r2SCAN meta-GGA predicts that Sb1 Sc1 Se1 (P4/nmm, no. 129) (uniaxial strain ∥ [001]: +4.5%) (remark: without LO-TO splitting) has a highest zone-center phonon of 250 cm⁻¹.
r2SCAN+rVV10 predicts that Hf1 S3 Se3 Zr2 (P3m1, no. 156) (with the lattice vectors of TiZr2S3Se3) (remark: without LO-TO splitting) has a highest zone-center phonon of 342 cm⁻¹.
DFT (PBEsol) gives Ta5Pt (Cmmm) (remark: without LO-TO splitting) a highest zone-center phonon of 188 cm⁻¹.
PET-MAD-S 1.6 (machine-learned potential) predicts that Ca3 S7 Se1 Zn5 (P3m1, no. 156) (remark: without LO-TO splitting) has a highest zone-center phonon of 381 cm⁻¹.
PET-OMat-S (machine-learned potential) predicts that Zn3Se2Te (P3m1) (remark: without LO-TO splitting) has a highest zone-center phonon of 215 cm⁻¹.
PET-OMat-S (machine-learned potential) predicts that Ge1 Ni1 Zn1 (Imma, no. 74) (remark: without LO-TO splitting) has a highest zone-center phonon of 290 cm⁻¹.
DFT (PBEsol) gives Cs1 H1 O1 (Cmc21, no. 36) ((001) biaxial strain, ε = -1.5%) (remark: without LO-TO splitting) a highest zone-center phonon of 3311 cm⁻¹.
HSE06+D3(BJ) predicts that Au1 F4 Rh1 (Cmmm, no. 65) (with the lattice vectors of AgRhF4) (remark: without LO-TO splitting) has a highest zone-center phonon of 563 cm⁻¹.